Simulation summary

CoK2O3 in Cmce by r2SCAN+U → mass per unit volume 3.03 g/cm3, decomposition energy (negative if stable) -14 meV per atom
Ta4SiB in P4/mcc by DFT (r2SCAN) → theoretical band gap 0.00 eV